Calculated properties

Task: estimate the hybrid DFT (HSE06) result for O interstitial near the amorphous Al₂O₃/amorphous InGaZn₄O₇ interface (depth of 0.1 Å in amorphous Al₂O₃ from interface 1, 2 O neighbor(s) in charge state +2, 2 Al and 3 Zn neighbor(s) in charge state -2) (remark: one site in one model; a metastable level; the glass itself may hold the carrier; not converged with the cell's size; its depth differs with its charge; this method missed its lab check).
Answer: (+1/0) charge transition level above the VBM of amorphous InGaZn₄O₇ 0.63 eV, E_C − E_t (+1/0, a-InGaZn₄O₇) 1.84 eV, (+1/0) charge transition level above the VBM of amorphous Al₂O₃ 0.49 eV and E_C − E_t (+1/0, a-Al₂O₃) 4.95 eV